Computed values

## ZnMoO4 (P-1)
r²SCAN results
formation energy from the elements: -2.0 eV per atom
observed: formation enthalpy -1139.7 kJ/mol, or -1.9687 eV/atom

## CsPt5SnTe2 (Cmcm)
r²SCAN results
formation energy from the elements: -0.3 eV per atom

## orthorhombic WIr (No. 62)
r²SCAN results
formation energy from the elements: -0.2 eV per atom

## CoCuIn2Sn4 (C2/m)
r²SCAN results
formation energy from the elements: 0.1 eV per atom

## tetragonal barium monogermanide (BaGe) (No. 141)
r2SCAN+rVV10 results
formation energy from the elements: -0.7 eV per atom

## monoclinic Ca3GeSe2S2 (No. 8)
r2SCAN+rVV10 results
formation energy from the elements: -1.8 eV per atom

## NiPtPb3 (Pmma), no spin
r²SCAN results
formation energy from the elements: -0.1 eV per atom

## trigonal Mg8Hg4Ti8O11 (No. 164)
r²SCAN results
formation energy from the elements: -2.1 eV per atom

## CsCl-type LaTl (Pm-3m)
r2SCAN+rVV10 results
formation energy from the elements: -0.5 eV per atom

## triclinic Bi4Nb10TcTeO36 (No. 1)
r²SCAN results
formation energy from the elements: -2.4 eV per atom

## cubic Bi12TaO20 (No. 197)
r2SCAN+rVV10 results
formation energy from the elements: -1.5 eV per atom

## rhombohedral VSiSe3 (No. 148)
r2SCAN+rVV10 results
formation energy from the elements: -0.7 eV per atom

## Lu3Zr2Bi3 (P63/mcm)
r2SCAN+rVV10 results
formation energy from the elements: -0.7 eV per atom

## CaBeSi2C3 (P63/mmc)
r²SCAN results
formation energy from the elements: -0.2 eV per atom

## trigonal K3Y3AgMg4GaSe3S9 (No. 143)
r²SCAN results
formation energy from the elements: -1.7 eV per atom

## monoclinic phosphorus trioxide (P4O6) (No. 11)
r2SCAN+rVV10 results
formation energy from the elements: -1.6 eV per atom
observed: formation enthalpy -1640.1 kJ/mol (derived using P4O10 formation enthalpy of -2983.1 kJ/mol)

## tetragonal ordered Mg0.2Hg0.8S (No. 82)
r2SCAN+rVV10 results
formation energy from the elements: -0.5 eV per atom

## hexagonal SrPtZn (No. 194)
r²SCAN results
formation energy from the elements: -0.8 eV per atom

## CsHf12B27 (P-3m1)
r²SCAN results
formation energy from the elements: -0.9 eV per atom

## Ga4Sn3O12 (C2/m)
HSE results
formation energy from the elements: -1.8 eV per atom

## tetragonal SiPoO4 (No. 141)
r²SCAN results
formation energy from the elements: -2.0 eV per atom

## tetragonal Ca3SnTe4 (No. 139)
r2SCAN+rVV10 results
formation energy from the elements: -1.5 eV per atom

## trigonal Pt8Te (No. 164)
r2SCAN+rVV10 results
formation energy from the elements: 0.1 eV per atom

## orthorhombic KY2AgTe4 (No. 63)
r2SCAN+rVV10 results
formation energy from the elements: -1.4 eV per atom